Simulation summary

According to RPBE, an ordered substitutional alloy with Te occupying 1/16 of the Si sites in silicon (space group Fd3̄m) (cell formula Si₁₅Te, SG F4̄3m, charge 0, shear plane (111), shear direction [112̄], other σ_ij = 0) has a Cauchy shear stress at 42% shear strain of 5.99 GPa. At the RPBE level, tantalum nitride (space group Fm3̄m) (fully relaxed (111)[112̄] shear deformation) (remark: in r2SCAN the structure is unstable, or nearly so, even before it's strained) shows a Cauchy shear stress at 1.4% shear strain of 1.45 GPa, a Cauchy shear stress at 3.5% shear strain of 3.74 GPa, a Cauchy shear stress at 7% shear strain of 6.83 GPa, a Cauchy shear stress at 8.8% shear strain of 8.25 GPa, a Cauchy shear stress at 9.6% shear strain of 8.51 GPa and a Cauchy shear stress at 10.5% shear strain of 8.22 GPa. According to DFT (PBEsol), an ordered substitutional alloy with S occupying 1/8 of the N sites in aluminum nitride (space group P6₃mc) (B4 parent lattice, cell formula Al₈N₇S, cell symmetry P3m1, total charge 0, shear plane (101̄0), shear direction [1̄21̄0], all other stresses zero) has a Cauchy shear stress at 21% shear strain of 14.6 GPa and a Cauchy shear stress at 24.5% shear strain of 14.1 GPa. According to RPBE, silicon nitride (space group P6₃/m) (β-Si₃N₄ prototype, sheared along [0001] on (011̄0), all other stresses zero) has a Cauchy shear stress at 21% shear strain of 18.2 GPa, a Cauchy shear stress at 22.5% shear strain of 18.9 GPa, a Cauchy shear stress at 23.5% shear strain of 19.0 GPa, a Cauchy shear stress at 24% shear strain of 18.9 GPa and a Cauchy shear stress at 24.5% shear strain of 18.0 GPa. According to DFT (r2SCAN), gallium nitride (space group P6₃mc) (wurtzite, (0001)[11̄00] shear under constant 2 GPa hydrostatic tension, other stress components relaxed, stress and strain relative to the hydrostatic state) has a Cauchy shear stress at 1.4% shear strain of 1.34 GPa, a Cauchy shear stress at 3.5% shear strain of 3.36 GPa, a Cauchy shear stress at 7% shear strain of 6.63 GPa, a Cauchy shear stress at 10.5% shear strain of 9.73 GPa, a Cauchy shear stress at 14% shear strain of 12.5 GPa and a Cauchy shear stress at 17.5% shear strain of 15.0 GPa. At the RPBE level, molybdenum (space group Im3̄m) (fully relaxed (110)[11̄1] shear deformation) shows a Cauchy shear stress at 19% shear strain of 15.0 GPa, a Cauchy shear stress at 21% shear strain of 14.8 GPa and a Cauchy shear stress at 24.5% shear strain of 13.5 GPa. At the DFT (r2SCAN) level, WSi2 (space group I4/mmm) (C11b structure, in shear on (010) along [100], other stresses relaxed) (remark: past the first instability in r2SCAN) shows a Cauchy shear stress at 17.5% shear strain of 31.6 GPa, a Cauchy shear stress at 21% shear strain of 34.9 GPa, a Cauchy shear stress at 24.5% shear strain of 37.0 GPa, a Cauchy shear stress at 28% shear strain of 37.9 GPa, a Cauchy shear stress at 29.8% shear strain of 37.7 GPa and a Cauchy shear stress at 31.5% shear strain of 35.6 GPa. At the RPBE level, cobalt disilicide (space group Fm3̄m) (C1 fluorite lattice, fully relaxed shear along [1̄1̄2] on the (111) plane) (remark: past the first instability in r2SCAN) shows a Cauchy shear stress at 35% shear strain of 15.9 GPa, a Cauchy shear stress at 38.5% shear strain of 16.5 GPa, a Cauchy shear stress at 40.2% shear strain of 16.5 GPa and a Cauchy shear stress at 42% shear strain of 11.5 GPa. At the DFT (PBEsol) level, zirconium diboride (space group P6/mmm) (AlB₂ prototype, fully relaxed shear in the (112̄0)[0001] slip system) (remark: past the first instability in r2SCAN) shows a Cauchy shear stress at 24.5% shear strain of 49.3 GPa, a Cauchy shear stress at 28% shear strain of 51.0 GPa, a Cauchy shear stress at 29.7% shear strain of 51.2 GPa, a Cauchy shear stress at 31.5% shear strain of 51.0 GPa and a Cauchy shear stress at 35% shear strain of 49.3 GPa. According to RPBE, MgO (space group Fm-3m) (in shear on (111) along [11-2], other stresses relaxed) (remark: past the first instability in r2SCAN) has a Cauchy shear stress at 42% shear strain of 22.4 GPa, a Cauchy shear stress at 45.5% shear strain of 22.1 GPa and a Cauchy shear stress at 49% shear strain of 21.6 GPa. At the RPBE level, germanium (space group Fd3̄m) (fully relaxed (111)[11̄0] shear deformation) shows a Cauchy shear stress at 1.4% shear strain of 0.52 GPa, a Cauchy shear stress at 3.5% shear strain of 1.30 GPa, a Cauchy shear stress at 7% shear strain of 2.53 GPa, a Cauchy shear stress at 10.5% shear strain of 3.61 GPa, a Cauchy shear stress at 14% shear strain of 4.49 GPa and a Cauchy shear stress at 17.5% shear strain of 5.18 GPa. At the DFT (PBEsol) level, zinc oxide (space group P6₃mc) (wurtzite-type, sheared along [21̄1̄0] on (0001) with the remaining stresses relaxed to zero) shows a Cauchy shear stress at 1.4% shear strain of 0.51 GPa, a Cauchy shear stress at 3.5% shear strain of 1.26 GPa, a Cauchy shear stress at 7% shear strain of 2.49 GPa, a Cauchy shear stress at 10.5% shear strain of 3.65 GPa, a Cauchy shear stress at 14% shear strain of 4.70 GPa and a Cauchy shear stress at 17.5% shear strain of 5.60 GPa.